Simulation summary

Al on Ge's site in wurtzite-stannite Cu2ZnGeS4 (space group Pmn21) was studied in r2SCAN with HSE06 band edges, where its transition level above valence band (0/-1) equals 0.09 eV and its transition level below conduction band (0/-1) equals 1.68 eV.
Interstitial Li in AuPS4 (space group P-1) was studied in DD-RSH-CAM (remark: further charges may be stable), where its transition level above valence band (+1/0) equals 1.75 eV and its transition level below conduction band (+1/0) equals 0.68 eV.